DFT results

| compound | symmetry | system | method | remark | result |
|---|---|---|---|---|---|
| cubic VFe$_2$Al | No. 225 | +2% (110) biaxial strain | SevenNet-l3i5 (machine-learned potential) | - | strain energy 7.211 meV/atom; half-trace of the in-plane stress tensor (compression negative) 4.947 GPa |
| monoclinic Fe$_2$GaSb | No. 4 | -2.4% equibiaxial strain in (001), other strain components zero | SevenNet-0 (machine-learned potential) | - | strain energy 15.33 meV/atom; half-trace of the in-plane stress tensor (compression negative) -7.717 GPa |
| monoclinic ordered Ge$_{0.25}$Si$_{0.75}$O$_2$ | No. 10 | under uniaxial strain of -1.2% in the [100] direction | rev-vdW-DF2 | - | strain energy 1.102 meV/atom; σ (uniaxial, tension positive) -3.239 GPa |
| monoclinic TaNbO$_5$ | No. 11 | under uniaxial strain of +2.4% in the [010] direction | PBE | - | strain energy 14.30 meV/atom; σ (uniaxial, tension positive) 13.85 GPa |
| monoclinic Al$_6$P$_2$As$_3$Sb | No. 8 | under uniaxial strain of -0.8% in the [001] direction | GFN1-xTB (tight binding) | - | strain energy 0.519 meV/atom; σ (uniaxial, tension positive) -0.951 GPa |
| rhombohedral RuIr$_3$O$_8$ | No. 148 | -2.4% (0001) biaxial strain | AM05 | - | strain energy 23.25 meV/atom; half-trace of the in-plane stress tensor (compression negative) -16.55 GPa |
| wurtzite zinc selenide | - | +1.6% strain along [0001], no Poisson relaxation | PBE | - | strain energy 1.893 meV/atom; σ (uniaxial, tension positive) 1.727 GPa |
| rock salt sodium chloride | No. 225 | under uniaxial strain of +2% in the [001] direction | revPBE | - | strain energy 0.438 meV/atom; σ (uniaxial, tension positive) 0.562 GPa |
| trigonal Al$_2$NP | No. 156 | +2.4% (0001) biaxial strain | PBE | - | strain energy 11.62 meV/atom; half-trace of the in-plane stress tensor (compression negative) 4.842 GPa |
| InGa3As4 | P-43m | +2.4% biaxial strain in the (001) plane | r2SCAN | doubtful: it includes the strain energy of another functional's geometry | strain energy 6.224 meV/atom |
| rhombohedral ordered CdS$_{0.5}$Se$_{0.5}$ | No. 160 | +0.5% (0001) biaxial strain | Stillinger-Weber (force field) | - | strain energy 0.508 meV/atom; half-trace of the in-plane stress tensor (compression negative) 0.617 GPa |
| CuPt-ordered Ga$_{0.5}$Al$_{0.5}$As | - | under uniaxial strain of +1.5% in the [0001] direction | GFN1-xTB (tight binding) | - | strain energy 1.505 meV/atom; σ (uniaxial, tension positive) 1.398 GPa |
| yavapaiite-type BaSnP$_2$O$_8$ | - | under uniaxial strain of -4.5% in the [010] direction | MACE-MPA-0 (machine-learned potential) | - | strain energy 13.98 meV/atom; σ (uniaxial, tension positive) -6.654 GPa |
| tetragonal Mn$_3$ZnF$_8$ | No. 111 | under uniaxial strain of -1.2% in the [001] direction | SevenNet-0 (machine-learned potential) | - | strain energy 0.559 meV/atom; σ (uniaxial, tension positive) -1.244 GPa |
| Pb4C3Ge | P-4m2 | +2% biaxial strain in the (001) plane, other dimensions held | PBEsol | doubtful | strain energy 7.766 meV/atom |
| Ge2SSe | Pmn21 | +3.6% shear strain between [100] and [001] | rVV10 | - | strain energy 3.222 meV/atom; shear component of the stress tensor 1.223 GPa |
| Sn5Ge2Si3 | R3m | +3% uniaxial strain along [0001], other dimensions held | PET-MAD-S 1.6 (machine-learned potential) | - | strain energy 8.072 meV/atom; σ (uniaxial, tension positive) 2.955 GPa |
| monoclinic ordered Ga$_{0.2}$Al$_{0.8}$P | No. 8 | +2% (001) biaxial strain | PET-OMAD-S+D3(BJ) (machine-learned potential) | - | strain energy 6.940 meV/atom; half-trace of the in-plane stress tensor (compression negative) 2.761 GPa |
| hexagonal Li$_8$GeO$_6$ | No. 185 | under uniaxial strain of +1.5% in the [1$\bar{1}$00] direction | PET-OMAD-S (machine-learned potential) | - | strain energy 0.783 meV/atom; σ (uniaxial, tension positive) 1.783 GPa |
| monoclinic ordered Zr$_{0.25}$Ti$_{0.75}$O$_2$ | No. 8 | +2.4% equibiaxial strain in (100), other strain components zero | LDA | - | strain energy 18.26 meV/atom; half-trace of the in-plane stress tensor (compression negative) 9.377 GPa |
| tetragonal ordered Sn$_{0.5}$Ge$_{0.5}$O | No. 129 | +1.5% (001) biaxial strain | LDA | - | strain energy 4.425 meV/atom; half-trace of the in-plane stress tensor (compression negative) 3.267 GPa |
| rhombohedral CdZnAsI | No. 160 | -1% (0001) biaxial strain | PBEsol | - | strain energy 2.173 meV/atom; half-trace of the in-plane stress tensor (compression negative) -1.043 GPa |
| rhombohedral MnTi$_2$SnO$_6$ | No. 146 | +2% (0001) biaxial strain | CHGNet 0.3.0 (machine-learned potential) | - | strain energy 6.510 meV/atom; half-trace of the in-plane stress tensor (compression negative) 4.029 GPa |
| tetragonal Ni$_3$Cu$_3$Al$_2$ | No. 115 | -1.5% equibiaxial strain in (110), other strain components zero | PBEsol | doubtful | strain energy 6.914 meV/atom |